- bare W(110), reaction Hf(OtBu)4 → C16H35HfO4* + H* (by C-H scission; Hf(OtBu)4 = tetrakis(tert-butoxo)hafnium) at a full inhibitor layer of acetylacetone (enol) (bound by Hacac → C5H7O2* + ½ H2; 2.7 per nm²), 1.48 nm² cell: r2SCAN+rVV10 net Bader charge of the reacting W atom at the TS 0.30 e, net Bader charge of the reacting C atom at the TS -0.25 e, net Bader charge of the reacting H atom at the TS -0.24 e